{"formula": "YAu₂In", "case": "(110)-oriented film, t ≈ 7 Å, outermost Au atoms replaced with Hg", "xc": "PBEsol", "avg. NN distance r_NN [Å]": 2.966, "thickness excluding van der Waals radii [Å]": 5.817, "shortest interatomic distance between a substituted site and the remainder of the film [Å]": 2.986}
{"formula": "InSn(112̄0) slab", "sg": "No. 187", "case": "film 19.4 angstroms in thickness", "xc": "PBEsol", "avg. NN distance r_NN [Å]": 3.135, "film thickness measured between the outermost atomic centers [Å]": 17.55, "smallest interatomic separation [Å]": 3.062}
{"formula": "K₅LiSb₂(101̄0) slab", "sg": "No. 166", "case": "film 8.6 angstroms in thickness", "xc": "r²SCAN", "avg. NN distance r_NN [Å]": 3.147, "film thickness measured between the outermost atomic centers [Å]": 11.86, "smallest interatomic separation [Å]": 2.627}
{"formula": "W₃Mo₂(010) slab", "sg": "No. 69", "case": "film 4.5 angstroms in thickness", "xc": "r²SCAN", "avg. NN distance r_NN [Å]": 2.587, "film thickness measured between the outermost atomic centers [Å]": 2.083, "smallest interatomic separation [Å]": 2.560}
{"formula": "Ba5Mg4In4", "sg": "C2/m", "case": "(101) surface, 9.4 Å film", "xc": "r²SCAN", "avg. NN distance r_NN [Å]": 3.130, "film thickness measured between the outermost atomic centers [Å]": 8.153, "smallest interatomic separation [Å]": 2.821}
{"formula": "Zr₂RhAu₆(100) slab", "sg": "No. 12", "case": "film 12.0 angstroms in thickness", "xc": "r²SCAN", "avg. NN distance r_NN [Å]": 2.792, "film thickness measured between the outermost atomic centers [Å]": 11.29, "smallest interatomic separation [Å]": 2.693}
{"formula": "HfTi₄C₅(100) slab", "sg": "No. 12", "case": "film 8.9 angstroms in thickness", "xc": "r²SCAN", "avg. NN distance r_NN [Å]": 2.069, "film thickness measured between the outermost atomic centers [Å]": 7.757, "smallest interatomic separation [Å]": 1.992}
{"formula": "Sc₂CoAl₃(101̄0) slab", "sg": "No. 194", "case": "film 9.1 angstroms in thickness", "xc": "r²SCAN", "avg. NN distance r_NN [Å]": 2.659, "film thickness measured between the outermost atomic centers [Å]": 7.804, "smallest interatomic separation [Å]": 2.480}
{"formula": "ScAg₂Zn(001) slab", "sg": "No. 63", "case": "film 4.6 angstroms in thickness", "xc": "r²SCAN", "avg. NN distance r_NN [Å]": 2.737, "film thickness measured between the outermost atomic centers [Å]": 2.872, "smallest interatomic separation [Å]": 2.724}
{"formula": "GaSb", "sg": "R-3m", "case": "(10-11) surface, 11.1 Å film", "xc": "r²SCAN", "avg. NN distance r_NN [Å]": 2.637, "film thickness measured between the outermost atomic centers [Å]": 9.407, "smallest interatomic separation [Å]": 2.462}
{"formula": "Hf₄S₄TeSe₃", "case": "freestanding sheet", "xc": "r²SCAN", "avg. NN distance r_NN [Å]": 2.593, "thickness excluding van der Waals radii [Å]": 3.442, "a-axis lattice constant [Å]": 7.464, "b-axis lattice constant [Å]": 12.90, "Te–neighbour distance averaged over the 3 closest atoms [Å]": 2.895, "Se–neighbour distance averaged over the 3 closest atoms [Å]": 2.678}
{"formula": "CoAsTe(001) slab", "sg": "No. 198", "case": "film 11.8 angstroms in thickness", "xc": "HSE06", "avg. NN distance r_NN [Å]": 2.393, "film thickness measured between the outermost atomic centers [Å]": 10.51, "smallest interatomic separation [Å]": 2.276}
{"formula": "Be2ZnSe3", "sg": "Cc", "case": "(010) surface, 11.3 Å film", "xc": "HSE06", "avg. NN distance r_NN [Å]": 2.232, "film thickness measured between the outermost atomic centers [Å]": 9.649, "smallest interatomic separation [Å]": 2.139}
{"formula": "Zr₃Mn₃Ge₂Si", "case": "(101̄0)-oriented film, about 11 Å thick, orientation given in the ordered crystal's axes, with lead in place of the outermost germanium", "xc": "PBEsol", "avg. NN distance r_NN [Å]": 2.553, "thickness excluding van der Waals radii [Å]": 10.78, "shortest interatomic distance between a substituted site and the remainder of the film [Å]": 2.820}
{"formula": "Cd₃S₂Te(100) slab", "sg": "No. 44", "case": "film 8.5 angstroms in thickness", "xc": "HSE06", "avg. NN distance r_NN [Å]": 2.541, "film thickness measured between the outermost atomic centers [Å]": 7.385, "smallest interatomic separation [Å]": 2.467}
{"formula": "Ag₂Cu₇(100) slab", "sg": "No. 12", "case": "film 5.2 angstroms in thickness", "xc": "r²SCAN", "avg. NN distance r_NN [Å]": 2.512, "film thickness measured between the outermost atomic centers [Å]": 3.505, "smallest interatomic separation [Å]": 2.466}
{"formula": "Rb₂AgBiCl₆(100) slab", "sg": "No. 87", "case": "film 3.7 angstroms in thickness", "xc": "HSE06", "avg. NN distance r_NN [Å]": 2.656, "film thickness measured between the outermost atomic centers [Å]": 2.358, "smallest interatomic separation [Å]": 2.400}
{"formula": "Co₄Ni₅(100) slab", "sg": "No. 139", "case": "film 3.7 angstroms in thickness", "xc": "r²SCAN", "avg. NN distance r_NN [Å]": 2.309, "film thickness measured between the outermost atomic centers [Å]": 2.293, "smallest interatomic separation [Å]": 2.192}
{"formula": "MoNiAs", "sg": "P-62m", "case": "(10-10) surface, 20.6 Å film", "xc": "r²SCAN", "avg. NN distance r_NN [Å]": 2.360, "film thickness measured between the outermost atomic centers [Å]": 19.74, "smallest interatomic separation [Å]": 2.246}
{"formula": "Ca4PbTe5", "sg": "I4/mmm", "case": "(110) surface, 9.5 Å film", "xc": "HSE06", "avg. NN distance r_NN [Å]": 3.138, "film thickness measured between the outermost atomic centers [Å]": 6.539, "smallest interatomic separation [Å]": 3.083}
{"formula": "TaNbO₅(010) slab", "sg": "No. 11", "case": "film 7.7 angstroms in thickness", "xc": "r²SCAN", "avg. NN distance r_NN [Å]": 1.862, "film thickness measured between the outermost atomic centers [Å]": 6.297, "smallest interatomic separation [Å]": 1.817}
{"formula": "Sc₃Zn₄Al₂(010) slab", "sg": "No. 12", "case": "film 6.5 angstroms in thickness", "xc": "r²SCAN", "avg. NN distance r_NN [Å]": 2.643, "film thickness measured between the outermost atomic centers [Å]": 4.568, "smallest interatomic separation [Å]": 2.535}
{"formula": "Zr₄TiC₅(110) slab", "sg": "No. 139", "case": "film 6.9 angstroms in thickness", "xc": "r²SCAN", "avg. NN distance r_NN [Å]": 2.238, "film thickness measured between the outermost atomic centers [Å]": 4.632, "smallest interatomic separation [Å]": 2.077}
{"formula": "MgHfSn2", "sg": "R-3m", "case": "(10-10) surface, 8.6 Å film", "xc": "r²SCAN", "avg. NN distance r_NN [Å]": 2.920, "film thickness measured between the outermost atomic centers [Å]": 7.622, "smallest interatomic separation [Å]": 2.807}
{"formula": "TiMo₃(010) slab", "sg": "No. 65", "case": "film 4.5 angstroms in thickness", "xc": "r²SCAN", "avg. NN distance r_NN [Å]": 2.541, "film thickness measured between the outermost atomic centers [Å]": 2.337, "smallest interatomic separation [Å]": 2.462}
{"formula": "V5MnRu6", "sg": "Cmmm", "case": "(010) surface, 12.6 Å film", "xc": "PBEsol", "remark": "not the ground state", "avg. NN distance r_NN [Å]": 2.504, "film thickness measured between the outermost atomic centers [Å]": 10.69, "smallest interatomic separation [Å]": 2.409}
{"formula": "CaLaCuGa", "sg": "F-43m", "case": "(110) surface, 7.7 Å film", "xc": "r²SCAN", "avg. NN distance r_NN [Å]": 3.041, "film thickness measured between the outermost atomic centers [Å]": 5.323, "smallest interatomic separation [Å]": 2.861}
{"formula": "Cu2GeSe2Te", "sg": "Imm2", "case": "(100) surface, 4.0 Å film", "xc": "r²SCAN", "avg. NN distance r_NN [Å]": 2.361, "film thickness measured between the outermost atomic centers [Å]": 2.509, "smallest interatomic separation [Å]": 2.327}
{"formula": "La₃N₂S(112̄0) slab", "sg": "No. 164", "case": "film 7.6 angstroms in thickness", "xc": "r²SCAN", "avg. NN distance r_NN [Å]": 2.424, "film thickness measured between the outermost atomic centers [Å]": 6.355, "smallest interatomic separation [Å]": 2.306}
{"formula": "K₂AgAuS₂(010) slab", "sg": "No. 12", "case": "film 9.5 angstroms in thickness", "xc": "HSE06", "avg. NN distance r_NN [Å]": 2.632, "film thickness measured between the outermost atomic centers [Å]": 6.703, "smallest interatomic separation [Å]": 2.321}
{"formula": "SrGeF", "case": "(112̄0)-oriented film, about 8 Å thick, orientation given in the ordered crystal's axes, with lead in place of the outermost germanium", "xc": "PBEsol", "avg. NN distance r_NN [Å]": 2.487, "thickness excluding van der Waals radii [Å]": 7.362, "shortest interatomic distance between a substituted site and the remainder of the film [Å]": 2.789}
{"formula": "MoAl₄(100) slab", "sg": "No. 87", "case": "film 9.8 angstroms in thickness", "xc": "r²SCAN", "avg. NN distance r_NN [Å]": 2.660, "film thickness measured between the outermost atomic centers [Å]": 9.305, "smallest interatomic separation [Å]": 2.616}